Computed values

Calculations on antiperovskite Fe₃CuN with PET-OMat-S (machine-learned potential) yield a compression modulus of 98 GPa. With hybrid DFT (HSE06), we obtain for KLaBr₄ in #123 a compression modulus of 24 GPa.